Computed values

[HSE06-D3(BJ)//r2SCAN+rVV10] clean AlN(11-20), neutral P atom on N's site, 1.07 nm² cell (remark: its k-points omit Γ, so the gap may be too wide): theoretical gap of the thin slab with its surface states (with P in the third atomic layer) = 4.09 eV, highest occupied level of the slab (with P in the third atomic layer, relative to vacuum) = -5.95 eV, lowest unoccupied level of the slab (with P in the third atomic layer, relative to vacuum) = -1.86 eV, theoretical gap of the thin slab with its surface states (with P in the fourth atomic layer) = 4.17 eV, highest occupied level of the slab (with P in the fourth atomic layer, relative to vacuum) = -5.99 eV, lowest unoccupied level of the slab (with P in the fourth atomic layer, relative to vacuum) = -1.82 eV
[r²SCAN] 4H-SiC (space group P6₃mc, hexagonal), point defect Re_Si, lattice site of multiplicity 2 and Wyckoff letter b, bonded to 4 C, bond lengths averaging 1.89 Å (remark: the spin is unsure): local magnetic moment on the Re atom in charge state +1, within its PAW sphere = 1.49 μ_B, local magnetic moment on the Re atom in charge state 0, within its PAW sphere = 0.81 μ_B
[r²SCAN] gallium zinc oxide (amorphous, 1 Ga per 5 Zn), Zn atom (bonded to 4 O; 3.74 Å from the defect) at an O vacancy holding two H (charge 0; as two H on metals; the missing O was bonded to 4 Zn; nearest metals Zn at 1.7 Å, Zn at 1.8 Å, Zn at 2.8 Å, Zn at 2.9 Å and Zn at 3.7 Å) (remark: such values missed their lab check; a learned potential made the glass; the sign means little, as η is near 1): ⁶⁷Zn C_Q = -21.1 MHz, quadrupolar asymmetry = 0.96
[PBE0-D3(BJ) on r2SCAN+rVV10 geometries] glassy Si₂N₂O, reaction Si-O + HCl → Si-Cl + H-O of one molecule with one Si-O bond, attack at the Si of one SiO3N1 unit, 1.63 Å bond picked for low saddle-point energy, leaving O shared by 2 Si with a bridging angle of 122° (remark: a learned potential made the glass; the attacked bond doesn't fully break): theoretical Γ-point band gap of the cell at the transition state = 5.88 eV, theoretical Γ-point electronic gap of the cell in the reaction's final state = 5.90 eV
[HSE] orthorhombic Pca21 HfO₂ in which Ce occupies 12.5% of the cation sites as a cluster of neighbouring dopants, at zero stress, Hf₂₈Ce₄O₆₄ supercell without domain walls, tensor axes: 1 long axis, 3 along P (P = 0 in fluorite) (remark: not checked against measurements): piezoelectric charge constant d33 = -1.9 pm/V, piezoelectric charge constant d31 = -4.2 pm/V, piezoelectric charge constant d32 = -1.4 pm/V, piezoelectric charge constant d15 = -3.4 pm/V, piezoelectric charge constant d24 = 5.6 pm/V, thin-film piezoelectric coefficient d33,f along c, substrate-clamped = -3.53 pm/V
[RPBE//r2SCAN+rVV10] Br-adsorbed Au(100) (θ = 8.9 Br/nm², initially adsorbate-free surface), removal of one surface atom as AuBr2(g), lateral cell area of 1.34 nm² (remark: not checked against measurements; a rebuilt layer, which a real surface needn't reach; an upper bound): ΔE_rem (minimum over sites found, any ligands supplied by the surface) = 0.61 eV
[rev-vdW-DF2//r2SCAN+rVV10] TiN(100) (clean surface), inhibitor layer of ethanethiol (bound by EtSH → C2H5S* + ½ H2), lateral cell area: 1.78 nm² (remark: r2SCAN+rVV10 missed its lab check on layers' densities and losses): saturation coverage, until sites run out or further molecules gain over 0.6 eV less than the first = 5.0 molecules per nm²
[harmonic transition-state theory on optB88-vdW//rev-vdW-DF2] reaction O2* → 2 O* on Ru(0001) precovered with 1.3 dmbd per nm², 1.59 nm² cell, dmbd: 2,3-dimethylbutadiene (remark: the same calculation in rev-vdW-DF2 missed its lab check on clean surfaces' barriers; an adsorbed state may be short-lived): log10 of the forward rate constant in s⁻¹ at 200 °C = 13.0, log10 of the forward rate constant in s⁻¹ at 300 °C = 13.1, log10 of the forward rate constant in s⁻¹ at 400 °C = 13.1